First-principles data

crystal, space group, method, result
rhombohedral AuIrS₂, R3̄m, r2SCAN, field gradient Vzz (S) 2.12 ×10²¹ V/m²; field gradient's asymmetry (S) 0.00; quadrupole coupling size (S) 3.55 MHz; highest NQR line (S) 1.78 MHz
PtCd, P4/mmm, r2SCAN, field gradient Vzz (Cd) -5.63 ×10²¹ V/m²; field gradient's asymmetry (Cd) 0.00
tetragonal Al₃CaZn, I4mm, r2SCAN, field gradient Vzz (Ca) 1.12 ×10²¹ V/m²; field gradient's asymmetry (Ca) 0.00; quadrupole coupling size (Ca) 1.11 MHz; highest NQR line (Ca) 0.238 MHz; field gradient Vzz (Zn) -2.92 ×10²¹ V/m²; field gradient's asymmetry (Zn) 0.00
orthorhombic Al₄Cu₂LaSi, Pmm2, r2SCAN, field gradient Vzz (La) 9.50 ×10²¹ V/m²; field gradient's asymmetry (La) 0.40; quadrupole coupling size (La) 47.3 MHz; highest NQR line (La) 9.98 MHz; field gradient Vzz (Si) -1.40 ×10²¹ V/m²; field gradient's asymmetry (Si) 0.78
Li2CoI4, I-42m, r2SCAN+U+rVV10, field gradient Vzz (Li) 0.00 ×10²¹ V/m²; field gradient Vzz (Co) 0.77 ×10²¹ V/m²; field gradient's asymmetry (Co) 0.00; quadrupole coupling size (Co) 7.77 MHz; highest NQR line (Co) 1.67 MHz; field gradient Vzz (I) 24.8 ×10²¹ V/m²
orthorhombic C₄H₇AsO₂S₂, Fdd2, r2SCAN+rVV10, field gradient Vzz (As) -26.5 ×10²¹ V/m²; field gradient's asymmetry (As) 0.62; quadrupole coupling size (As) 199 MHz; highest NQR line (As) 106 MHz
tetragonal Cu₄Hf₃Si₆, I4/mmm, r2SCAN, field gradient Vzz (Cu) -1.09 ×10²¹ V/m²; field gradient's asymmetry (Cu) 0.53; quadrupole coupling size (Cu) 5.82 MHz; highest NQR line (Cu) 3.04 MHz
triclinic C₁₆H₁₈NO₃P, P1̄, r2SCAN+rVV10, field gradient Vzz (P) -5.67 ×10²¹ V/m²; field gradient's asymmetry (P) 0.61; field gradient Vzz (N) -9.36 ×10²¹ V/m²; field gradient's asymmetry (N) 0.31; quadrupole coupling size (N) 4.63 MHz; highest NQR line (N) 3.83 MHz
monoclinic Ge₃SiSr₃, C2/m, r2SCAN, field gradient Vzz (Si) -2.84 ×10²¹ V/m²; field gradient's asymmetry (Si) 0.34
hexagonal AsGaHf₄N₂, P6̄m2, r2SCAN, field gradient Vzz (Ga) -15.4 ×10²¹ V/m²; field gradient's asymmetry (Ga) 0.00; quadrupole coupling size (Ga) 63.7 MHz; highest NQR line (Ga) 31.8 MHz; field gradient Vzz (As) 2.33 ×10²¹ V/m²; field gradient's asymmetry (As) 0.00
triclinic KRbSSe₂Sn, P1̄, r2SCAN+rVV10, field gradient Vzz (Rb) -3.02 ×10²¹ V/m²; field gradient's asymmetry (Rb) 0.90; quadrupole coupling size (Rb) 9.76 MHz; highest NQR line (Rb) 5.50 MHz; field gradient Vzz (K) 0.65 ×10²¹ V/m²; field gradient's asymmetry (K) 0.76
ScPd6Sb2, C2/m, r2SCAN, field gradient Vzz (Sc) 2.42 ×10²¹ V/m²; field gradient's asymmetry (Sc) 0.52; quadrupole coupling size (Sc) 12.8 MHz; highest NQR line (Sc) 2.67 MHz; field gradient Vzz (Sb) -5.76 ×10²¹ V/m²; field gradient's asymmetry (Sb) 1
tetragonal CrCsNa₂O₄, I4̄2m, r2SCAN+U, field gradient Vzz (O) 3.83 ×10²¹ V/m²; field gradient's asymmetry (O) 0.98; quadrupole coupling size (O) 2.37 MHz; highest NQR line (O) 0.630 MHz
orthorhombic Cu₅GaZr₆, Immm, r2SCAN, field gradient Vzz (Ga) -0.89 ×10²¹ V/m²; field gradient's asymmetry (Ga) 0.29; quadrupole coupling size (Ga) 3.70 MHz; highest NQR line (Ga) 1.88 MHz
tetragonal AgPdY₂, P4/mmm, r2SCAN, field gradient Vzz (Y) 0.06 ×10²¹ V/m²; field gradient's asymmetry (Y) 0.00; field gradient Vzz (Pd) -0.74 ×10²¹ V/m²; field gradient's asymmetry (Pd) 0.00; quadrupole coupling size (Pd) 11.9 MHz; highest NQR line (Pd) 3.56 MHz
NaSrP3O9, P-1, r2SCAN, field gradient Vzz (Na) 1.05 ×10²¹ V/m²; field gradient's asymmetry (Na) 0.79; quadrupole coupling size (Na) 2.65 MHz; highest NQR line (Na) 1.46 MHz; field gradient Vzz (Sr) 5.83 ×10²¹ V/m²; field gradient's asymmetry (Sr) 0.32